DFT results

DFT (r2SCAN) predicts that In₂Pd₆B (P-62m) has a shear modulus of 39 GPa and a modulus of elasticity in tension of 108 GPa.

DFT (r2SCAN) gives TiV2Cd5B4 (P-6m2) a shear modulus of 73 GPa and a modulus of elasticity in tension of 181 GPa.